{"compound": "PdSeS", "space_group": "Pca2_1, no. 29", "method": "DFT-r2SCAN", "remark": "doubtful: it relaxed to a cell whose proportions differ from the given one's by over 8%", "volume [Å^3/atom]": 21.7}